We ran r2SCAN + spin-orbit coupling on Na2BaMn(PO4)2 [P-3m1] and found that its magnetocrystalline anisotropy constant is 0.0015 MJ/m³ and its magnetic anisotropy ΔE is 0.0016 meV per magnetic atom. We ran r2SCAN with HSE06 band edges on Mg on In's site in Sr2InTaO6 [I4/m] (in the growth that favours it most) (remark: further charges may be stable; The perfect crystal gains by a distortion that a defect or a carrier set off in another calculation, so it is probably unstable at 0 K, and these numbers are for the undistorted form) and found that its formation energy (E$_{F}$ = E$_{g}$/2) is -0.58 eV.